Within rev-vdW-DF2//r2SCAN+rVV10, the reaction [C4H9S]* + HfCl4 → Cl* + [C4H9S]HfCl3 at a full inhibitor layer of butanethiol (bound by BuSH → C4H9S* + ½ H2; 5.6 per nm²) on clean (100) surface of TiN (1.78 nm² supercell) (remark: not checked against measurements; in the adsorbed product the ligand only bridges to the surface; other bonds change too; the reference layer relaxed to a lower form) is found to have a reaction energy (from the separated reactants to the adsorbed products) of 0.66 eV.